First-principles data

[transition-state theory on rev-vdW-DF2//r²SCAN+rVV10] OH-terminated amorphous Al2O3 (7.2 OH nm⁻²), reaction [C2H5O]* + MoF6 → F* + [C2H5O]MoF5 at a full inhibitor layer of ethanol (bound by EtOH + OH* → C2H5O* + H2O; 5.4 per nm²), 10 Pa gas pressure, 1.11 nm² cell (remark: not checked against measurements; a higher saddle may lie on the way; from a constrained structure, not a true saddle; one patch of a glass that a learned potential made; the slab has a lower form; with estimated vibrations): log10 of the net rate per site in s⁻¹ at 250 °C, for this reaction in the absence of competing ones = -0.3, log10 of the net rate per site in s⁻¹ at 400 °C, for this reaction in the absence of competing ones = -0.5, log10 of the net rate per site in s⁻¹ at 550 °C, for this reaction in the absence of competing ones = -0.6
[r²SCAN+rVV10] bare NiSi(010), in the setting Pnma, whose b is the shortest axis, reaction C4H9S* → C4H9* + S* at a full inhibitor layer of butanethiol (bound by BuSH → C4H9S* + H*; 4.4 per nm²), 1.13 nm² cell (remark: the slab has a lower form): q_Bader of the reacting Ni atom at the transition state = -0.45 e, q_Bader of the reacting C atom at the transition state = -0.06 e, q_Bader of the reacting S atom at the transition state = -1.03 e
[rev-vdW-DF2//r²SCAN+rVV10] amorphous RuO2 film on Ru(0001) bearing 3.8 OH/nm² (model of the native oxide on Ru), reaction HfCpCl3 → Hf(C5H5)Cl2* + Cl* (HfCpCl3 = trichloro(cyclopentadienyl)hafnium), A = 1.57 nm² per cell (remark: not checked against measurements; its electronic state is in doubt; one patch of a glass that a learned potential made): energy change from isolated reactants to adsorbed products, surface annealed = -1.82 eV
[transition-state theory on optB88-vdW//r²SCAN+rVV10] clean (111) surface of copper, reaction TiI4 → TiI3* + I* at a full inhibitor layer of butanethiol (bound by BuSH → C4H9S* + ½ H2; 6.1 per nm²), less one molecule per cell,, 10 Pa gas pressure, 1.48 nm² cell (remark: not checked against measurements; an inhibitor lifts off the surface, over an unknown barrier; from a constrained structure, not a true saddle; includes a rearrangement of the surface; other bonds change too; the inhibitors move aside, over an unknown barrier; the product can fall back, so it assumes a further step that takes 1 s; the top may be a constrained point on the way into the layer; with estimated vibrations): log10 of the net rate per site in s⁻¹ at 250 °C, for this reaction in the absence of competing ones = -11.8, log10 of the net rate per site in s⁻¹ at 400 °C, for this reaction in the absence of competing ones = -11.5, log10 of the net rate per site in s⁻¹ at 550 °C, for this reaction in the absence of competing ones = -11.7
[optB88-vdW//r²SCAN+rVV10] F-terminated amorphous HfO2 (6.7 F nm⁻²), reaction [C4H9S]* + MoO2Cl2 → Cl* + [C4H9S]MoO2Cl at a full inhibitor layer of butanethiol (bound by BuSH + F* → C4H9S* + HF; 4.2 per nm²), less one molecule per cell,, A = 1.19 nm² per cell (remark: not checked against measurements; from a constrained structure, not a true saddle; one patch of a glass that a learned potential made; the slab has a lower form; the true top may be higher): E_TS relative to the separated reactants = -0.42 eV, activation barrier relative to the adsorbed state = 0.67 eV
[transition-state theory on r²SCAN+rVV10] OH-terminated amorphous InGaZnO4 (6.9 OH nm⁻²), reaction O-H* + Ru(tmm)(CO)3 → O-Ru(CO)3(tmm·H)* (Ru(tmm)(CO)3 = tricarbonyl(trimethylenemethane)ruthenium) at a full inhibitor layer of aniline (bound by aniline + OH* → C6H6N* + H2O; 4.3 per nm²), 10 Pa gas pressure, 1.16 nm² cell (remark: not checked against measurements; from a constrained structure, not a true saddle; one patch of a glass that a learned potential made; the final products' energy is unknown; the slab has a lower form; with estimated vibrations): log10 of the net rate per site in s⁻¹ at 150 °C, for this reaction in the absence of competing ones = -36.6, log10 of the net rate per site in s⁻¹ at 250 °C, for this reaction in the absence of competing ones = -29.7, log10 of the net rate per site in s⁻¹ at 350 °C, for this reaction in the absence of competing ones = -25.1
[rev-vdW-DF2//r²SCAN+rVV10] bare W(110), MoCl5 adsorbed on a full inhibitor layer of octylphosphonic acid (bound by OctPO3H2 → PC8H18O3* + ½ H2; 5.4 per nm²), 1.48 nm² cell (remark: not checked against measurements; the adsorbed precursor is ionized, so this holds only at about one per cell): energy of molecular adsorption, with negative values meaning bound = -1.46 eV
[r²SCAN+rVV10] clean (0001) surface of cobalt, reaction MoO2Cl2 → MoO2Cl2* (between the inhibitors) at a full inhibitor layer of butanal (bound by butanal → C4H7O* + ½ H2; 6.1 per nm²), less one molecule per cell,, A = 1.47 nm² per cell (remark: not checked against measurements; the inhibitors move aside, over an unknown barrier; the reference layer relaxed to a lower form): E(adsorbed products) − E(separated reactants) = -1.90 eV